Simulation summary

H_i in amorphous InGaZnO4, simulation cell of 168 atoms, sample ID 2
functional: r2SCAN meta-GGA
remark: a learned potential made the glass; not checked against measurements; the RPA puts such levels lower in energy; the trap may ionise in a larger cell
CTL (+1/-1) depth from the CBM, most stable site at each charge: -0.90 eV